formula & space group & method & result \\
\hline
KCa2Cd2Sb3 & Pnma & r2SCAN+rVV10 & density-of-states mass of conduction electrons 0.37 mₑ; effective density of states in the conduction band at 300 K 5.6e+18 cm⁻³; E$_{CB2}$ − E$_{CB1}$ 0.43 eV; hole effective mass m$_h$* 0.48 mₑ; hole density-of-states effective mass 0.64 mₑ; hole effective density of states (Nv) at 300 K 1.3e+19 cm⁻³ \\
ordered Mg$_{0.5}$Cd$_{0.5}$Se & Cm & r2SCAN+rVV10 & density-of-states mass of conduction electrons 0.17 mₑ; effective density of states in the conduction band at 300 K 1.8e+18 cm⁻³; E$_{CB2}$ − E$_{CB1}$ 1.10 eV; hole effective mass m$_h$* 1.3 mₑ; hole density-of-states effective mass 2.0 mₑ; hole effective density of states (Nv) at 300 K 7.1e+19 cm⁻³ \\
SrLaAlS4 & P21/m & DFT-r2SCAN & density-of-states mass of conduction electrons 0.67 mₑ; effective density of states in the conduction band at 300 K 1.4e+19 cm⁻³; E$_{CB2}$ − E$_{CB1}$ 0.92 eV; hole effective mass m$_h$* 0.79 mₑ; hole density-of-states effective mass 1.6 mₑ; hole effective density of states (Nv) at 300 K 5.3e+19 cm⁻³ \\
Rb$_3$NaPbO$_4$ & P2$_1$/c & DFT-r2SCAN & density-of-states mass of conduction electrons 0.48 mₑ; effective density of states in the conduction band at 300 K 8.4e+18 cm⁻³; E$_{CB2}$ − E$_{CB1}$ 0.88 eV; hole effective mass m$_h$* 19 mₑ; hole density-of-states effective mass 15 mₑ; hole effective density of states (Nv) at 300 K 1.5e+21 cm⁻³ \\
PaOCl & R$\bar{3}$m & r2SCAN+rVV10 & density-of-states mass of conduction electrons 5.7 mₑ; effective density of states in the conduction band at 300 K 3.4e+20 cm⁻³; gap to the next-higher conduction band in the same spin channel 0.05 eV; hole effective mass m$_h$* 9.5 mₑ; hole density-of-states effective mass 7.0 mₑ; hole effective density of states (Nv) at 300 K 4.6e+20 cm⁻³ \\
Rb3Ho2YS6 & C2/m & r2SCAN+rVV10 & density-of-states mass of conduction electrons 1.3 mₑ; effective density of states in the conduction band at 300 K 3.9e+19 cm⁻³; E$_{CB2}$ − E$_{CB1}$ 0.49 eV; hole effective mass m$_h$* 0.91 mₑ; hole density-of-states effective mass 1.8 mₑ; hole effective density of states (Nv) at 300 K 5.9e+19 cm⁻³ \\
paramontroseite vanadium dioxide & Pnma & r2SCAN+U & density-of-states mass of conduction electrons 2.9 mₑ; effective density of states in the conduction band at 300 K 1.2e+20 cm⁻³; gap to the next-higher conduction band in the same spin channel 0.00 eV; exchange splitting between the conduction band minima of the two spin channels 0.83 eV; hole effective mass m$_h$* 2.7 mₑ; hole density-of-states effective mass 7.7 mₑ \\
Sr$_2$CuUS$_5$ & Cmc2$_1$ & DFT-r2SCAN & density-of-states mass of conduction electrons 8.0 mₑ; effective density of states in the conduction band at 300 K 5.7e+20 cm⁻³; gap to the next-higher conduction band in the same spin channel 0.00 eV; hole effective mass m$_h$* 1.5 mₑ; hole density-of-states effective mass 2.2 mₑ; hole effective density of states (Nv) at 300 K 8.4e+19 cm⁻³ \\
rhombohedral lanthanum gallate & - & DFT-r2SCAN & density-of-states mass of conduction electrons 0.49 mₑ; effective density of states in the conduction band at 300 K 8.7e+18 cm⁻³; E$_{CB2}$ − E$_{CB1}$ 0.40 eV; hole effective mass m$_h$* 1.5 mₑ; hole density-of-states effective mass 7.7 mₑ; hole effective density of states (Nv) at 300 K 5.4e+20 cm⁻³ \\
TlBiCr$_2$O$_8$ & P$\bar{3}$ & DFT-r2SCAN & density-of-states mass of conduction electrons 3.1 mₑ; effective density of states in the conduction band at 300 K 1.4e+20 cm⁻³; E$_{CB2}$ − E$_{CB1}$ 0.22 eV; hole effective mass m$_h$* 4.0 mₑ; hole density-of-states effective mass 3.9 mₑ; hole effective density of states (Nv) at 300 K 2e+20 cm⁻³ \\
Na2TeF6 & P-31m & DFT-r2SCAN & density-of-states mass of conduction electrons 1.3 mₑ; effective density of states in the conduction band at 300 K 3.5e+19 cm⁻³; E$_{CB2}$ − E$_{CB1}$ 0.80 eV; hole effective mass m$_h$* 3.7 mₑ; hole density-of-states effective mass 6.1 mₑ; hole effective density of states (Nv) at 300 K 3.8e+20 cm⁻³ \\
BaLaAs2S6 & P21/c & r2SCAN+rVV10 & density-of-states mass of conduction electrons 2.5 mₑ; effective density of states in the conduction band at 300 K 9.9e+19 cm⁻³; E$_{CB2}$ − E$_{CB1}$ 0.00 eV; hole effective mass m$_h$* 1.2 mₑ; hole density-of-states effective mass 1.6 mₑ; hole effective density of states (Nv) at 300 K 5.2e+19 cm⁻³ \\